Calculated properties

Formula & System & Theory & Remark & net charge on that O (Bader partitioning) [e] \\
\hline
a-InGaZnO$_{4}$ (cooled at 270 K/ps) with interstitial O & defect charge -1, two Ga–O bonds of 1.79 and 1.85 Å and one In–O bond of 2.28 Å & r²SCAN & a learned potential made the glass & -1.30 \\